| Compound | Symmetry | Method | Volume [Å³ per atom] |
|---|---|---|---|
| rhombohedral magnesium nickel oxide MgNiO3 | R-3, #148 | LDA+U | 9 |